{"formula": "NaCaTlSi", "sg": "F-43m, no. 216", "xc": "PET-OMat-S (machine-learned potential)", "remark": "without LO-TO splitting", "highest Γ-point phonon frequency [cm^-1]": 172}
{"formula": "Nb2SSeTe2", "sg": "P3m1, no. 156", "case": "P3m1 order with 4% unlike pairs", "xc": "r²SCAN+D3(BJ)", "ΔEf [eV per atom]": -0.79}
{"formula": "ScMn2Ga4", "sg": "I4/mmm, no. 139", "xc": "PBEsol", "atomic volume [Å^3/atom]": 14.4}
{"formula": "Sc5Ga3N8", "sg": "Cmm2, no. 35", "xc": "RPA@r²SCAN", "ΔEf [eV per atom]": -1.33}